{"compound": "SiO2 layer on Si0.5Ge0.5(001) strained to match silicon in-plane", "system": "Si dangling bond (backed by two Si and one Ge, a centre of the Pb family) with P in place of the Si near the interface, in the Si0.5Ge0.5, 0.9 Å away from interface 1", "method": "HSE06", "remark": "one site in one model", "net spin moment (charge state 0) [μB]": 0.00, "length of the P atom's shortest bond, to Si (charge state 0) [Å]": 2.234, "intrinsic atomic orbital (IAO) charge of the P atom (charge state 0) [e]": -0.25}